Computed values

Calculations on Cs2SnTe3 (space group P21/c) (temperature: 300) with r²SCAN+rVV10 yield a lattice thermal conductivity along c at 300 K by the Boltzmann equation in r2SCAN of 0.22 W/(m K). Calculations on L10 NiCu with r2SCAN meta-GGA yield an energy of formation of 0.08 eV/atom. With r2SCAN meta-GGA, we obtain for tetragonal Ag₂MgGeTe₄ (space group I4̄2m) a volume of 32.0 Å³/atom. With HSEsol, we obtain for OsGaAl (space group P3112) a theoretical band gap of 0.84 eV. With r2SCAN meta-GGA, we obtain for tetragonal ZnAl₂SiN₄ (space group P4̄2m) a density of 4.10 g/cm³, an energy above competing phases of 60 meV/atom and a cohesive energy of 5.30 eV/atom. Calculations on cubic TaWRe₂ (space group Fm3̄m) with r2SCAN meta-GGA yield an energy of formation of -0.22 eV/atom. Calculations on IrSiTe3 (space group R-3) with Meep, on r²SCAN with the gap of HSE06 yield a wire-grid extinction ratio at 365 nm of 46.1 dB and a wire-grid transmittance at 365 nm of 59 %. Calculations on monoclinic Hf₃OS₅ (space group P2₁/m) with r²SCAN+rVV10 yield a hole mass in the heaviest direction of 6.15 mₑ, a holes' distance to the next band at their edge of 0.25 eV, a holes' least distance to the next band, among the states near their edge of 0.12 eV and a distance from the holes' edge to the other spin's of 0.00 eV.